{"formula": "a-Ga-Zn-O (cation ratio Ga:Zn = 2:1)", "case": "Ga atom (with a share of the trapped electrons; neighbours O at 1.88, 1.94, 2.11 and 2.24 Å; nearest metal Ga at 2.46 Å; 1.87 Å from the defect) at an O vacancy (charge 0; the missing O was bonded to 3 Ga; nearest metals Ga at 1.5 Å, Ga at 1.9 Å, Ga at 2.2 Å, Ga at 3.1 Å and Zn at 3.4 Å)", "xc": "LAK on r²SCAN geometries", "remark": "such values missed their lab check; a learned potential made the glass; includes a lasting rearrangement of the glass", "gallium-71 quadrupolar coupling C_Q [MHz]": 24.2, "quadrupolar asymmetry": 0.70}
{"formula": "reaction Rh(EtCp)(CO)2* → Rh(cyclo[C(CHCH3)CHCHCHCH])(CO)2* + H* on Rh(111) precovered with 7.6 CO per nm²", "case": "in-plane cell area 1.57 nm²", "xc": "harmonic transition-state theory on optB88-vdW//rev-vdW-DF2", "remark": "the same calculation in rev-vdW-DF2 missed its lab check on clean surfaces' barriers; any barrier to entering the layer is left out; may be too fast, as any rise to the separated fragments isn't counted", "log10(reaction probability per collision from the gas) at 300 °C, site blocking by the layer ignored": 0.0}
{"formula": "TiSi2", "sg": "Fddd", "case": "randomly placed Rh atoms on Ti sites, 11.9 per 100 lattice sites, or 36% of the Ti sites", "xc": "PBEsol", "shortest Rh–Rh distance [Å]": 3.04, "minimum interatomic distance r_min for Rh-Ti pairs [Å]": 2.96, "minimum interatomic distance r_min for Rh-Si pairs [Å]": 2.37, "shortest Ti–Ti distance [Å]": 3.08, "minimum interatomic distance r_min for Ti-Si pairs [Å]": 2.48, "shortest Si–Si distance [Å]": 2.41}
{"formula": "TaN", "sg": "P-62m", "case": "Os migration by the interstitial mechanism", "xc": "r2SCAN", "remark": "not checked against measurements", "diffusion barrier along [001] [eV]": 2.89, "upper bound on the barrier to 3D long-range migration, Em [eV]": 3.65}
{"formula": "amorphous CaMgSi2O6", "case": "one H2 molecule, at one cell's bottleneck, in a ring of 2 Mg, 3 Si and 5 O atoms, centred 2.01 Å from the nearest atom of the undisturbed glass, closest contact H to O 2.16 Å, at the transition state", "xc": "r²SCAN+rVV10", "remark": "a learned potential made the glass; one of the path's saddles is unconfirmed, so the barrier may be too low", "harmonic wavenumber ν̃ of the highest-frequency guest mode in a rigid glass matrix [cm⁻¹]": 4430, "2nd largest harmonic wavenumber of the guest species with the host immobilized [cm⁻¹]": 890, "3rd highest guest harmonic frequency in the frozen-host approximation [cm⁻¹]": 580, "ω_harm of the guest (4th highest mode, fixed host) [cm⁻¹]": 430, "ω_harm of the guest (5th highest mode, fixed host) [cm⁻¹]": 220}
{"formula": "hafnon (HfSiO₄)", "case": "F–B complex (F_{O}–B_{Si}), lowest formation energy configuration for each q", "xc": "DD-r²SCAN", "remark": "not checked against measurements", "(+1/0) donor level above the valence band [eV]": 1.11, "pressure derivative of the (+1/0) level position above the valence-band maximum [meV/GPa]": -13, "∂(E_CBM − ε(+1/0))/∂P [meV/GPa]": 37}
{"formula": "a free-standing (111) film of 5 cation layers cut from cubic P-43m HfO2", "case": "with 4 H2O taken up on each face per 44 Å² cell", "xc": "r²SCAN+rVV10", "remark": "not checked against measurements; the film left that phase as it relaxed, and what it became depends on the search; some molecules are loosely bound and turn easily; sensitive to the arrangement of H; the k-mesh can miss a band edge", "IE (higher-E_vac face) [eV]": 7.70, "ionization energy of the surface with the lower vacuum level [eV]": 4.28, "electron affinity χ on the side with the higher vacuum level [eV]": 4.48, "EEA on the low-vacuum-level side of the slab [eV]": 1.06, "computed VBM–CBM gap (counting any surface states) [eV]": 3.22}
{"formula": "reaction MoHCp(CO)3* → MoH(CO)3* + (Cp)* on Mo(110) precovered with 1.7 (Cp) per nm²", "case": "in-plane cell area 1.75 nm²", "xc": "harmonic transition-state theory on rev-vdW-DF2", "remark": "this method missed its lab check on clean surfaces' barriers; an adsorbed state may be short-lived; it may split as it lands; only an estimate, as no saddle converged; may be too fast, as any rise to the separated fragments isn't counted", "log10(k1/s⁻¹), forward step, T = 200 °C": -17.5, "log10(k1/s⁻¹), forward step, T = 300 °C": -12.3, "log10(k1/s⁻¹), forward step, T = 400 °C": -8.6}